Calculated properties

We ran r2SCAN meta-GGA on BaSF6 (space group C2) and found that its electron Fröhlich parameter αe is 11.5, its hole polaron coupling constant (Froehlich alpha) is 14.9 and its effective longitudinal optical phonon frequency is 37 meV.
When ilmenite-type MnSnO3 (space group R-3) (at 300 K) is calculated with r2SCAN+U, the frequency at 50% cumulative lattice thermal conductivity for 100 nm grains is 83 cm^-1 and the frequency at 90% cumulative lattice thermal conductivity for 100 nm grains is 212 cm^-1.